Calculated properties

baddeleyite-type hafnium oxide, defect pair of fluorine incorporated on the oxygen sublattice and a vacant oxygen site, first O site 4-coordinate by Hf, mean 2.20 Å, second O site 3-coordinate by Hf, mean 2.08 Å, spin-only moments 0 μB (charge -1) and 1 μB (charge -2) by r2SCAN (remark: a lower electronic state was found; one charge would lose its carrier to a band; the host also self-traps holes; such values missed their lab check) -> PL FWHM (0 K, hole capture, initial charge -2) 0.43 eV